Computed values

Formula	Space group	Functional	Energy of mixing from Ag2CuPS4 and Li2CuPS4 in the Aem2 structure [meV/atom]
LiAgCuPS4	Aem2	GGA-PBEsol	-2.185